| Compound | Space group | Case | Theory | G0W0 quasiparticle weight at the Fermi level (r2SCAN starting point) | G0W0/r2SCAN relative band narrowing at E_F [%] | G0W0 occupied bandwidth (r2SCAN starting point) [eV] |
|---|---|---|---|---|---|---|
| Sr2TiTaO6 | I4/m | start: r²SCAN | G0W0 from r2SCAN | 0.57 | 5 | 0.59 |